compound, space group, case, theory, remark, work function [eV]
rhombohedral SbScSe2Te, No. 160, "2D slab, layer count 3", PBE+D3(BJ), doubtful, 3.76
CsRb, -, "(010) film, about 13 Å thick (on the ordered crystal's own axes)", PW91, -, 1.95